Computed values

GGA-PBEsol gives MgCd2Zn3Te6 in Pmm2 (remark: doubtful) a static permittivity of 11. GGA-PBEsol gives NaAlSiO4 in I-4 a static permittivity of 5. Experiment gives NaAlSiO4 (nepheline, P63) a static permittivity of 6.2 (at 50 Hz).